Calculated properties

compound & symmetry & system & functional & remark & result \\
\hline
Zn$_5$TeSe$_4$ & R3m, #160 & - & r2SCAN & signs depend on the cell's orientation & electronic contribution to the electro-optic coefficient r33 -3.14 pm/V; electronic contribution to the electro-optic coefficient r22 2.05 pm/V; electronic contribution to the electro-optic coefficient r13 1.33 pm/V; electronic contribution to the electro-optic coefficient r51 1.33 pm/V \\
AgIn3P2Se2 & P-4m2 & at 300 K & r²SCAN+rVV10 & - & median mean free path (MFP) of heat-conducting phonons 10 nm; median group speed of heat-conducting phonon modes 1.4 km/s; median phonon lifetime (heat-carrying modes) 7.9 ps \\
Zn3BeTe4 & P-43m & - & r²SCAN+rVV10 & - & one-dimensional rms displacement of Zn atoms at 0 K 0.049 angstrom; one-dimensional rms displacement of Be atoms at 0 K 0.073 angstrom; one-dimensional rms displacement of Te atoms at 0 K 0.038 angstrom \\
magnesium hafnate & R3c, #161 & evaluated at temperature T = 600 K & r2SCAN & - & cutoff frequency for 50% of the phonon heat transport in 100 nm grains 84 cm^-1; cutoff frequency for 90% of the phonon heat transport in 100 nm grains 159 cm^-1 \\
Y$_2$RuO$_6$ & P2$_1$/c, #14 & evaluated at temperature T = 600 K & r2SCAN & - & upper cut-off frequency enclosing 50% of the integrated spectral thermal conductivity κ(ω) 50 cm^-1; upper cut-off frequency enclosing 90% of the integrated spectral thermal conductivity κ(ω) 197 cm^-1 \\
WO3 & P21/c & at 300 K & r2SCAN & - & cubic anharmonic force as a percentage of the harmonic force at classical thermal displacements 13; percentage contribution of four-phonon processes to the scattering of heat-carrying phonons 7; Wigner coherence term as a percentage of total κ$_L$ 6 \\
double perovskite Ca$_2$CrSbO$_6$ & - & evaluated at temperature T = 300 K & r²SCAN+U & - & upper cut-off frequency enclosing 50% of the integrated spectral thermal conductivity κ(ω) 87 cm^-1; upper cut-off frequency enclosing 90% of the integrated spectral thermal conductivity κ(ω) 216 cm^-1 \\
SrLaCoFeO$_6$ & Cm, #8 & - & r²SCAN+U & - & vibrational Helmholtz free energy at 50 K 57 meV per atom; vibrational Helmholtz free energy at 100 K 55 meV per atom; vibrational Helmholtz free energy at 200 K 45 meV per atom; vibrational Helmholtz free energy at 298 K 27 meV per atom; vibrational Helmholtz free energy at 600 K -66 meV per atom; vibrational Helmholtz free energy at 1000 K -247 meV per atom \\